DFT results

crystal	system	theory	remark	joint adsorption energy of both molecules before reaction, negative if bound [eV]	final-state energy with the by-product desorbed, referenced to the isolated reactants (best site found) [eV]
(101) surface of α-cristobalite SiO2 with 4.9 Q³ silanols per nm²	reaction O-H* + Si2Cl6 + NMe3 → O-Si(SiCl3)Cl2* + NMe3·HCl (first ligand exchange; SiCl3 = trichlorosilyl), 1.63 nm² cell	HSE06-D3(BJ)//r²SCAN+rVV10	not checked against measurements	-1.60	-1.52